First-principles data

crystal & symmetry & method & remark & energy of mixing from La3NOS2 and La3NOSe2 in the C2/m structure [meV/atom] \\
\hline
La$_6$N$_2$O$_2$SeS$_3$ & Cm, monoclinic & HSE06 hybrid DFT & doubtful: it includes the strain energy of another functional's geometry & 8.083 \\